Calculations on Cd2SrS3 (Immm) with SOGGA11 yield a volume of 22.8 Å³ per atom.

With r2SCAN, we obtain for AlSiCN (P3m1) ((0001) plane strained biaxially by -2.4%) a volume of 10.0 Å³ per atom.